| Crystal | Symmetry | Case | Method | Remark | Result |
|---|---|---|---|---|---|
| niobium disilicide | P6$_{2}$22 | random distribution of Nb on the Si sublattice, concentration 18% on the silicon sublattice, 12.2 per 100 sites overall | r²SCAN on PBEsol geometries | - | g(E$_{F}$), electronic density of states per atom at the Fermi level 0.43 states/(eV atom) |
| Ni$_{5}$Al$_{3}$ | Cmmm | random distribution of Al on the Ni sublattice, concentration 10% on the nickel sublattice, 6.2 per 100 sites overall | LDA on PBEsol geometries | - | g(E$_{F}$), electronic density of states per atom at the Fermi level 0.52 states/(eV atom) |
| Al3Sc | Pm-3m | randomly placed interstitial H atoms, 12.0 per 100 lattice sites, begun on the site that a learned potential chose | DFT (PBEsol) | the interstitials may not be on their most stable site | g(E$_{F}$), electronic density of states per atom at the Fermi level 0.34 states/(eV atom) |
| cobalt disilicide | Fm-3m | free-standing (100) slab, 0.71 nm thick,, 5 atomic layers thick, Si-terminated top and bottom, top side covered with 7.1 ordered O adatoms per nm² | RPBE on rescaled r²SCAN geometries | - | Fermi-level DOS normalized per conductor atom 0.459 states/(eV atom) |
| IrAl | Pm-3m | unsupported nanowire of diameter 1.84 nm with its axis along [110], made, 84 atoms per unit cell, composition Al$_{42}$Ir$_{42}$ | PBEsol on rescaled r²SCAN geometries | - | g(E$_{F}$), electronic density of states per atom at the Fermi level 0.337 states/(eV atom) |
| MoSi2 | I4/mmm | free-standing 0.46 nm diameter [100] nanowire, 4 atoms per repeat, as Mo2Si2 | PBEsol + non-self-consistent spin-orbit coupling on rescaled r²SCAN geometries | functionals differ widely on its moments | g(E$_{F}$), electronic density of states per atom at the Fermi level 0.680 states/(eV atom) |
| RhAl | Pm-3m | free-standing 1.05 nm thick (110) film, 5 atomic layers, with 8 Cl atoms/nm² adsorbed in an ordered layer on the top face | PBEsol on rescaled r²SCAN geometries | - | Fermi-level DOS normalized per conductor atom 0.301 states/(eV atom) |
| VSi2 | P6222 | randomly placed Si atoms on V sites, 12.2 per 100 lattice sites, or 37% of the V sites | LDA on PBEsol geometries | the lattice partly rebuilt itself on relaxing; not fully relaxed | g(E$_{F}$), electronic density of states per atom at the Fermi level 0.44 states/(eV atom) |
| amorphous Ta2N | - | melt-quenched | DFT (PBEsol) | a learned potential made the glass | total DOS per atom at the Fermi energy 0.45 states/(eV atom); energy above the P-3m1 crystal 0.291 eV/atom |
| iridium monosilicide | Pnma | random distribution of Ir on the Si sublattice, concentration 24% on the silicon sublattice, 12.0 per 100 sites overall | LDA on PBEsol geometries | many defects may have changed form on relaxing; a cell changed shape, which a film might not allow | g(E$_{F}$), electronic density of states per atom at the Fermi level 0.56 states/(eV atom) |
| tantalum | Im-3m | unsupported nanowire of diameter 0.49 nm with its axis along [111], made, 3 atoms/cell | PBEsol + non-self-consistent spin-orbit coupling on rescaled r²SCAN geometries | functionals differ widely on its moments; run without spin, though it may be magnetic | g(E$_{F}$), electronic density of states per atom at the Fermi level 1.33 states/(eV atom) |
| zirconium trialuminide | I4/mmm | random distribution of Zr on the Al sublattice, Strukturbericht D023, 12.0 defects/100 lattice sites = 16% of Al sites | DFT (PBEsol) | - | g(E$_{F}$), electronic density of states per atom at the Fermi level 0.54 states/(eV atom) |
| copper | Fm-3m | free-standing (111) slab, 0.62 nm thick,, 3 atomic layers thick, top surface covered by an ordered oxygen overlayer at 9 atoms nm⁻² | RPBE on rescaled r²SCAN geometries | functionals differ widely on its moments | Fermi-level DOS normalized per conductor atom 0.669 states/(eV atom) |
| osmium | P6$_{3}$/mmc | free-standing (10-10) slab, 3.09 nm thick,, 26 atomic planes, both surfaces ending in Os 0.79 Å above the adjacent plane as cut | PBEsol on rescaled r²SCAN geometries | functionals differ widely on its moments | g(E$_{F}$), electronic density of states per atom at the Fermi level 0.718 states/(eV atom) |
| Ti | P63/mmc | randomly placed P atoms on Ti sites, 6.2 per 100 lattice sites | r²SCAN on PBEsol geometries | many defects may have changed form on relaxing; a cell changed shape, which a film might not allow | g(E$_{F}$), electronic density of states per atom at the Fermi level 0.96 states/(eV atom) |
| cobalt | P6$_{3}$/mmc | unsupported nanowire of diameter 0.86 nm with its axis along [10-10], made, 24 atoms/cell | DFT (PBEsol) | a lower magnetic state may have been missed | g(E$_{F}$), electronic density of states per atom at the Fermi level 1.32 states/(eV atom) |
| nickel monosilicide | Pnma | free-standing (010) slab, 0.67 nm thick,, thickness of 4 atomic planes | PBEsol on rescaled r²SCAN geometries | - | g(E$_{F}$), electronic density of states per atom at the Fermi level 0.366 states/(eV atom) |
| cobalt monosilicide | P2$_{1}$3 | free-standing (111) slab, 0.51 nm thick,, thickness: 8 atomic layers, surfaces: nonequivalent, top termination: Co, cut 0.71 Å above the next Si layer | r2SCAN meta-GGA | a lower magnetic state may have been missed; magnetic here, unlike the bulk, perhaps spuriously; functionals differ widely on its moments | g(E$_{F}$), electronic density of states per atom at the Fermi level 0.199 states/(eV atom) |
| rhodium silicide | P2$_{1}$3 | unsupported nanowire of diameter 1.07 nm with its axis along [110], made, 46 atoms per unit cell, composition Rh$_{23}$Si$_{23}$ | PBEsol on rescaled r²SCAN geometries | - | g(E$_{F}$), electronic density of states per atom at the Fermi level 0.371 states/(eV atom) |
| niobium arsenide | I4$_{1}$md | unsupported nanowire of diameter 0.96 nm with its axis along [110], made, 20 atoms per unit cell, composition Nb$_{10}$As$_{10}$ | RPBE on rescaled r²SCAN geometries | partly reconstructed from the ideal cut | g(E$_{F}$), electronic density of states per atom at the Fermi level 0.631 states/(eV atom) |
| aluminum | Fm-3m | unsupported nanowire of diameter 1.27 nm with its axis along [111], made, 55 atoms/cell | r2SCAN meta-GGA | - | g(E$_{F}$), electronic density of states per atom at the Fermi level 0.395 states/(eV atom) |
| rhodium | Fm-3m | free-standing (100) slab, 1.14 nm thick,, 6 atomic layers thick, top surface covered by an ordered fluorine overlayer at 6.9 atoms nm⁻² | RPBE on rescaled r²SCAN geometries | - | Fermi-level DOS normalized per conductor atom 1.44 states/(eV atom) |
| hafnium nitride | Fm-3m | random distribution of O on the N sublattice, concentration 12% on the nitrogen sublattice, 5.8 per 100 sites overall | LDA on PBEsol geometries | - | g(E$_{F}$), electronic density of states per atom at the Fermi level 0.30 states/(eV atom) |
| ZrN | Fm-3m | randomly placed Al atoms on Zr sites, 12.0 per 100 lattice sites, or 24% of the Zr sites | r²SCAN on PBEsol geometries | - | g(E$_{F}$), electronic density of states per atom at the Fermi level 0.24 states/(eV atom) |